Calculations on a two-dimensional structure of BiGaSb₆Se₄Te₈ with HSE06@PBE (remark: doubtful) yield an E_vac − E_CBM of 4.42 eV.
Calculations on Ga₃PSb₂ (100) (Imm2, #44) (slab thickness = 8.3 Å) with r2SCAN yield an E_vac − E_CBM of 3.93 eV.
Calculations on a two-dimensional structure of 1T-germanium(II) iodide (4 ML) with rev-vdW-DF2 yield an E_vac − E_CBM of 4.01 eV.
With PBEsol, we obtain for wurtzite gallium monoarsenide (11-20) (slab thickness = 12.0 Å) an E_vac − E_CBM of 3.95 eV. In experiments on GaAs (F-43m), the electron affinity is 4.07 eV (p-type).
With LDA, we obtain for the (11-20) surface of Cd2Zn3S4Se (R3m) (7.9 Å film) an E_vac − E_CBM of 4.21 eV.
With PBEsol, we obtain for the (11-20) surface of ScHgGaO4 (R3m) (5.0 Å film) an E_vac − E_CBM of 4.28 eV.
With r2SCAN, we obtain for B1 lithium chloride (110) (slab thickness = 7.2 Å) an E_vac − E_CBM of 1.17 eV.
Calculations on gallium(III) phosphate (100) (I-4, #82) (slab thickness = 4.9 Å) with PW91 yield an E_vac − E_CBM of 5.20 eV.
With PBE0@PBE, we obtain for the (100) surface of In2AlAs3 (I-4m2) (6.4 Å film) an E_vac − E_CBM of 4.09 eV.
Calculations on the (11-20) surface of LiCaGaAs2 (P3m1) (8.3 Å film) with revPBE+D3(BJ) yield an E_vac − E_CBM of 3.30 eV.
With LDA, we obtain for AlCu₃In₂O₆ (010) (C2/m, #12) (slab thickness = 9.6 Å) an E_vac − E_CBM of 4.42 eV.
Calculations on As₃Ga₂In (010) (Imm2, #44) (slab thickness = 12.5 Å) with PBEsol yield an E_vac − E_CBM of 4.13 eV.
With PBE, we obtain for cubic ClCsO₄ (110) (F-43m, #216) (slab thickness = 11.4 Å) (remark: doubtful: the cells may differ in a second way, such as a distortion that only some of them made, so their differences needn't come from the stated change) an E_vac − E_CBM of 1.77 eV.
With HSE06@PBE, we obtain for zinc silicon nitride (11-20) (R3m, #160) (slab thickness = 7.7 Å) an E_vac − E_CBM of 3.99 eV.
Calculations on chalcopyrite copper indium selenide (110) (I-42d, #122) (slab thickness = 6.1 Å) with PBEsol yield an E_vac − E_CBM of 4.54 eV. In the lab, CuInSe2 (chalcopyrite, I-42d) shows an electron affinity of 4.7 eV.
Calculations on CdMgSSe (11-20) (R3m, #160) (slab thickness = 8.4 Å) with LAK yield an E_vac − E_CBM of 3.74 eV.
Calculations on ordered AlP₀.₅As₀.₅ (11-20) (R3m, #160) (slab thickness = 11.8 Å) with LDA yield an E_vac − E_CBM of 4.49 eV.
With HSE06, we obtain for a two-dimensional structure of alpha-titanium nitride bromide (Pmmn, #59) (2 ML) an E_vac − E_CBM of 5.34 eV.
Calculations on the (110) surface of InGaN2 (I-42d) (3.4 Å film) with PBE yield an E_vac − E_CBM of 4.12 eV.
Calculations on tetragonal germanium oxide (001) (slab thickness = 4.3 Å) with revTPSS yield an E_vac − E_CBM of 6.00 eV.
Calculations on the (11-20) surface of Mg2SSe (P3m1) (8.3 Å film) with r²SCAN+D3(BJ) yield an E_vac − E_CBM of 3.01 eV.
With PBE, we obtain for a two-dimensional structure of ordered Si₀.₇₅Ge₀.₂₅C an E_vac − E_CBM of 2.60 eV.
With PBE+rVV10L, we obtain for ordered PbS₀.₅Se₀.₅ (11-20) (R-3m, #166) (slab thickness = 4.2 Å) an E_vac − E_CBM of 3.17 eV.
With PBEsol+D3(BJ), we obtain for a two-dimensional structure of ordered Sn₀.₅Ge₀.₅Se₂ (C2/m, #12) (2 ML) an E_vac − E_CBM of 5.50 eV.
Calculations on CrN₃Sr₃ (0001) (P6₃/m, #176) (slab thickness = 5.3 Å) with r2SCAN (remark: doubtful) yield an E_vac − E_CBM of 1.78 eV.
Calculations on aluminum orthotantalate (100) (C2/m, #12) (slab thickness = 5.8 Å) with PBEsol yield an E_vac − E_CBM of 3.32 eV.
With PBE, we obtain for the (100) surface of KLaPdO3 (C2/m) (19.6 Å film) an E_vac − E_CBM of 2.60 eV.
With PBE+D3(BJ), we obtain for magnesium germanium diarsenide (010) (Pna2₁, #33) (slab thickness = 4.2 Å) an E_vac − E_CBM of 4.04 eV.
Calculations on a two-dimensional structure of Sb₃ScSeTe₅ (Cm, #8) (1-layer-thick film) with LDA (remark: doubtful) yield an E_vac − E_CBM of 4.14 eV.
With PBE+D3(BJ), we obtain for a two-dimensional structure of Hf₂Se₆Ti (R-3, #148) (1-layer-thick film) an E_vac − E_CBM of 5.20 eV.
With PBE, we obtain for AsGa₃P₂ (11-20) (P3m1, #156) (slab thickness = 3.9 Å) an E_vac − E_CBM of 3.65 eV.
Calculations on a two-dimensional structure of ordered Cd₀.₅Zn₀.₅Cl₂ (P2/m, #10) (3 ML) with PBE0@PBE yield an E_vac − E_CBM of 3.24 eV.